First-principles data

Q: What does DFT (LDA) give for polar orthorhombic (Pca21) ZrO₂ with Al on 6.25% of the cation sites and compensating vacancies on 1.56% of the O sites ((001) film, in-plane biaxial strain -1%, a single quasi-random Zr₃₀Al₂O₆₃ configuration) (remark: not checked against measurements)?
A: The a lattice parameter is 5.138 Å, the lattice constant b is 4.950 Å and the c-axis lattice parameter is 5.052 Å.

Q: What does RPBE//rev-vdW-DF2 give for the reaction Ta(NH3)* → Ta* + NH3* on N-terminated ε-TaN(10-11)?
A: The forward activation barrier from the adsorbed reactant is 1.24 eV.

Q: What does ωB97M-V//ωB97X-D3(BJ) give for gaseous Hf(NHMe)(OMe)2 (name: dimethoxo(methylamido)hafnium) (remark: not checked against measurements)?
A: The adiabatic ionization energy is 5.74 eV.

Q: What does PBEsol on rescaled r2SCAN geometries give for a free-standing [2-1-10] NW (diameter 0.84 nm) of niobium disilicide [P6₂22] (wire stoichiometry Nb₆Si₁₂, 18 atoms in the 1D unit cell, temperature 300 K, axial current flow) (remark: not checked against measurements; partly reconstructed from the ideal cut)?
A: The ballistic conductance Gb is 3.43 G₀, the ballistic Landauer conductance per cross-sectional area G/A is 0.488 ×10¹⁵ S/m², the conductance per unit cross section relative to bulk in the ballistic limit is 1.36 and the conductivity relative to bulk at the same constant relaxation time is 1.45.

Task: estimate the vdW-DF2 result for ZrCp(NMe2)3 adsorbed on TiN(111), with a full layer of O in the places of the next N (intact molecule, surface coverage 0.68 nm^-2) (remark: not checked against measurements; an idealized termination; a bond of the surface opens).
Answer: binding energy to the surface (negative if bound) -2.32 eV

Task: estimate the DFT-r2SCAN result for an O atom (bonded to 3 In; 3.28 Å from the defect) at an O vacancy holding one H (charge -1; as H on metal; the missing O was bonded to 2 In and 1 Ga; nearest metals Ga at 1.7 Å, In at 2.6 Å, Ga at 3.2 Å, Zn at 3.3 Å and In at 3.5 Å) in a-InGaZnO₄ at a low density of 4.75 g/cm³ (remark: not checked against measurements; a learned potential made the glass; it may ionize in a larger cell; metals trap two of the electrons, and in HSE06 such forms are almost never as stable as charge +1; without the cell's charged background, about 0.2 eV higher per unit of positive charge; with the core hole its sign may differ).
Answer: initial-state ΔBE(O 1s) vs. the O mean in the defect-free film -0.18 eV and initial-state O 1s core-level binding energy shift relative to the same atom in the defect-free structure 0.11 eV

Q: What does DFT (LDA) give for wurtzite Al₀.₇₅Sc₀.₂₅N with 4.17% Zn and 4.17% Si on the cation sublattice (zero pressure, one Al₃₂Sc₁₂Si₂Zn₂N₄₈ SQS, single-domain state) (remark: not checked against measurements)?
A: The elastic modulus C11 is 324 GPa, the elastic modulus C12 is 154 GPa, the elastic modulus C13 is 136 GPa, the elastic modulus C33 is 233 GPa and the elastic modulus C44 is 99 GPa.

Task: estimate the DFT-r2SCAN result for an O atom (bonded to 2 In and 2 Zn; 2.89 Å from the defect) at an O vacancy holding one H (charge +1; as H on metal; the missing O was bonded to 3 In and 1 Ga; nearest metals In at 2.2 Å, In at 2.3 Å, Zn at 2.8 Å, In at 2.8 Å and Ga at 3.3 Å) in amorphous In-Ga-Zn oxide (In:Ga:Zn = 4:1:1) (remark: such values missed their lab check; a learned potential made the glass).
Answer: ¹⁷O quadrupole coupling constant (C_Q) 1.35 MHz and EFG tensor asymmetry 0.89

Task: estimate the transition-state theory on ωB97M-V//r2SCAN+rVV10 result for the reaction N-H* + HfCp2Me2 → N-Hf(C5H5)2Me* + CH4 (HfCp2Me2 = bis(cyclopentadienyl)dimethylhafnium) at a full inhibitor layer of butanal (bound by butanal → C4H8O*; 0.9 per nm²) on amorphous Si₃N₄ surface with 4.3 NH₂ nm⁻² and 4.3 NH nm⁻² (cell footprint 1.16 nm², gas pressure set to 10 Pa) (remark: not checked against measurements; its edge-sharing tetrahedra may be unusually reactive; one patch of a glass that a learned potential made; the slab has a lower form; with estimated vibrations).
Answer: log10 of the net rate per site in s⁻¹ at 150 °C, ignoring competing reactions -3.7, log10 of the net rate per site in s⁻¹ at 250 °C, ignoring competing reactions -3.6 and log10 of the net rate per site in s⁻¹ at 350 °C, ignoring competing reactions -3.5

Task: estimate the r2SCAN on r2SCAN+rVV10 geometries result for a surface O atom (bonded to 2 H and Zr; donating an H bond to Br; 1.0 Å above the adsorbate-free surface's top heavy atom) beside reacted HBr (split into Br (on Zr) and H (on O)) on hydroxylated monoclinic ZrO2(-111), with 4.5 bridging OH per nm² (coverage 0.75 per nm²) (remark: other products may be lower).
Answer: Bader effective charge of oxygen in the ground state -1.33 e and final-state partial charge on O from Bader analysis, including the charge of the core hole -0.89 e

Q: What does r2SCAN+rVV10 give for La-doped monoclinic ZrO₂ (P21/c) with La on 6.25% of cation sites and charge-compensating vacancies on 1.56% of O sites (in-plane lattice fixed to the polar phase's (111) plane at +3% biaxial strain, most stable orientation of this phase, one Zr₃₀La₂O₆₃ special quasirandom structure) (remark: not checked against measurements)?
A: The εr^S (static, mean) is 22.3, the static relative permittivity perpendicular to the film plane, strain held fixed, long axis inclined about 55° and twofold axis about 55° to the normal, the normal within the obtuse monoclinic angle is 22.2, the mean electronic dielectric constant is 4.97, the smallest eigenvalue of the static εr tensor at zero strain change is 18.8, the intermediate principal static dielectric constant at constant strain is 22.8 and the largest principal low-frequency dielectric constant, clamped (fixed strain) is 25.2.

Q: What does r2SCAN + T-matrix and Boltzmann transport give for Ge on In's site in zinc-blende InP [F-43m] (charge +1, no free-carrier scattering, 1e20 defects/cm³) (remark: this method missed its lab check on dopants that give free carriers; the defect's scattering is probably a little low)?
A: The average phonon-defect scattering rate at 0.5 THz is 0.018 ns⁻¹, the average phonon-defect scattering rate at 1 THz is 0.43 ns⁻¹, the average phonon-defect scattering rate at 1.5 THz is 5.1 ns⁻¹, the average phonon-defect scattering rate at 2 THz is 27 ns⁻¹ and the average phonon-defect scattering rate at 3 THz is 70 ns⁻¹.